Simulation summary

We ran transition-state theory on rev-vdW-DF2//r²SCAN+rVV10 on the reaction O-H* + Ru(PhEt)(Et-chd) → O-Ru(PhEt)(Et-chd·H)* (Ru(PhEt)(Et-chd) = (1-ethyl-1,4-cyclohexadiene)(ethylbenzene)ruthenium) at a full inhibitor layer of acetic acid (bound by AcOH + OH* → C2H3O2* + H2O; 0.7 per nm²) on methylated amorphous SiO<sub>2</sub> as a model for SiOCH, with 2.8 Si–CH<sub>3</sub> nm⁻² and 1.4 OH nm⁻² (1.45 nm² supercell, gas pressure 10 Pa) (remark: not checked against measurements; one patch of a glass that a learned potential made; the slab may have a lower form; with estimated vibrations) and found that its lg(k<sub>rev</sub>/s⁻¹), T = 250 °C is 5.6.

We ran transition-state theory on rev-vdW-DF2//r²SCAN+rVV10 on the reaction Mo(NMe2)4 → C8H23MoN4* + H* (by C-H scission; Mo(NMe2)4 = tetrakis(dimethylamido)molybdenum) at a full inhibitor layer of (dimethylamino)trimethylsilane (bound by SiMe3(NMe2) → SiC5H14N* + ½ H2; 2.0 per nm²) on bare W(110) surface (1.48 nm² supercell, gas pressure 10 Pa) (remark: not checked against measurements; a product has no bond to the surface, and might desorb; an unconfirmed saddle; with estimated vibrations) and found that its lg(k<sub>rev</sub>/s⁻¹), T = 250 °C is -4.0.

When the reaction [C6H6N]* + Zr(NMe2)4 → NMe2* + [C6H6N]Zr(NMe2)3* (Zr(NMe2)4 = tetrakis(dimethylamido)zirconium) at a full inhibitor layer of aniline (bound by aniline → C6H6N* + ½ H2; 4.5 per nm²), less one molecule per cell, on bare TiN(100) (1.78 nm² cell, gas at 10 Pa) is calculated with transition-state theory on optB88-vdW//r²SCAN+rVV10 (remark: not checked against measurements; a product has no bond to the surface, and might desorb; an unconfirmed saddle; other bonds change too; with estimated vibrations), the lg(k<sub>rev</sub>/s⁻¹), T = 250 °C is 4.8.

We ran transition-state theory on optB88-vdW//r²SCAN+rVV10 on the reaction C4H7O2* → C4H7O* + O* at a full inhibitor layer of butanoic acid (bound by nPrCOOH → C4H7O2* + ½ H2; 6.3 per nm²) on bare Ru(0001) (1.57 nm² cell) (remark: r2SCAN+rVV10 missed its lab check on layers' densities and losses; the products may lie far above their lowest places) and found that its lg(k<sub>rev</sub>/s⁻¹), T = 250 °C is 10.0.

When the reaction O-H* + Hf(NMe2)4 → O-Hf(NMe2)3* + HNMe2 (Hf(NMe2)4 = tetrakis(dimethylamido)hafnium) on a-HfO<sub>2</sub> (6.7 OH/nm²) (1.19 nm² supercell, gas pressure 10 Pa) is calculated with transition-state theory on r²SCAN+rVV10 (remark: this method missed its lab check on sticking probabilities; a lower path may exist; one patch of a glass that a learned potential made; with estimated vibrations), the lg(k<sub>rev</sub>/s⁻¹), T = 250 °C is 2.5 and the log10 of the reactive uptake coefficient at 250 °C is 0.0.